Calculated properties

GaMg₁₆Ba₂ (R3m) by r2SCAN meta-GGA -> average vacancy-set energy 1.05 eV
orthorhombic perovskite yttrium cobaltite by r2SCAN meta-GGA -> modulus of rigidity 108 GPa, Young's modulus E 279 GPa
ZnIr₃Sc₄ (001) surface (I4/mmm) by r2SCAN meta-GGA -> surface energy γ 1.84 J m-2
ordered Mg₀.₂₅Zn₀.₇₅Se (I-42m) by r2SCANh -> E_form -1.05 eV per atom
Sc₆Sb₅Se (C2/m) by r2SCAN+rVV10 -> bulk elastic modulus 74 GPa
Tl3MnO4 (P63) by r2SCAN+U -> D_calc 7.25 g/cc, energy relative to competing phases 54 meV/atom
Co4AlSi3 (R3) by r2SCAN meta-GGA -> D_calc 6.61 g/cc, energy relative to competing phases 21 meV/atom, E_coh 5.04 eV per atom, DOS at EF 0.30 per eV per atom
CdPd₂Sm₂ (P4/mbm) by r2SCAN+rVV10 -> modulus of rigidity 31 GPa, Young's modulus E 83 GPa